DFT results

formula, symmetry, system, theory, remark, surface energy [J/m²], expt.
cubic RuGe, Pm-3m, "(110) surface plane, 6.4 Å film", rev-vdW-DF2, doubtful: it includes the strain energy of another functional's geometry, 1.47, -
orthorhombic PtPdSi2, Pmn2_1, "(100) surface plane, 7.1 Å film", DFT (PBEsol), -, 1.69, -
hexagonal Gd2O3, P-3m1, "(0001) surface plane, 17.5 Å film", MACE-MPA-0+D3(BJ) (machine-learned potential), -, 1.15, -
ferroelectric NaNO2, -, "(110) surface plane, 15.2 Å film", DFT (PBEsol), doubtful: it includes the strain energy of another functional's geometry, 0.11, -
Fe3Ni2, R-3m, "(0001) surface, 12.1 Å film", DFT (PBEsol), -, 2.60, -
CaYAgGe, C2/m, "(100) surface, 5.5 Å film", rev-vdW-DF2, doubtful: it includes the strain energy of another functional's geometry, 0.76, -
rhombohedral ordered MgS0.5Se0.5, R-3m, "(11-20) surface plane, 5.6 Å film", DFT (PBEsol), -, 1.03, -
tetragonal TaNiAl2, I-4m2, "(100) surface plane, 5.7 Å film", DFT (PBE), -, 1.96, -
Cu2CdSn, P-6m2, "(11-20) surface, 6.3 Å film", MACE-MPA-0 (machine-learned potential), -, 0.68, -
CaTa2O6, P42/mnm, "(100) surface, 7.4 Å film", DFT (PBE), -, 0.73, -
B2 NiAl, Pm-3m, "(110) surface, 6.1 Å film", r2SCAN meta-GGA, doubtful: it includes the strain energy of another functional's geometry, 1.81, -
NbBSi2, R3m, "(11-20) surface, 4.7 Å film", DFT (PBE), doubtful: it includes the strain energy of another functional's geometry, 1.44, -
rocksalt ScSb, -, "(001) surface plane, 8.8 Å film", DFT (PBEsol), doubtful: it includes the strain energy of another functional's geometry, 0.68, -
α-quartz BeF2, P3121, "(0001) surface, 5.3 Å film", PBE+D3, doubtful: it includes the strain energy of another functional's geometry, 0.94, -
WC-type TaN, -, "(11-20) surface plane, 5.9 Å film", DFT (PBE), doubtful: it includes the strain energy of another functional's geometry, 3.11, -
hexagonal Ti3Sn, -, "(0001) surface plane, 4.7 Å film", DFT (PBEsol), -, 1.69, -
zincblende ZnS, -, "(110) surface plane, 11.6 Å film", PET-OMAD-S (machine-learned potential), -, 0.51, -
trigonal LiSbTe2, P-3m1, "(10-10) surface plane, 3.7 Å film", optB88-vdW, -, 0.52, -
tetragonal EuFe2As2, I4/mmm, "(101) surface plane, 3.7 Å film", PET-OMat-S (machine-learned potential), -, 0.93, -
KMnFeAs2, Cmme, "(110) surface, 7.3 Å film", DFT (PBEsol), -, 1.04, -
trigonal Al2Cu, P-3m1, "(0001) surface plane, 12.4 Å film", DFT-LDA, doubtful: it includes the strain energy of another functional's geometry, 1.44, -
monoclinic ordered Ge0.5Si0.5O2, P2_1/c, "(001) surface plane, 9.4 Å film", SevenNet-l3i5 (machine-learned potential), -, 1.45, -
L12 MnPt3, -, "(111) surface plane, 9.1 Å film", DFT (PBEsol), doubtful: it includes the strain energy of another functional's geometry, 2.14, -
hcp Fe, -, "(10-11) surface plane, 9.3 Å film", DFT (PBE), doubtful, 3.29, Fe (phase not stated): mean surface energy = 2.1 J/m² (generally measured just below melting point)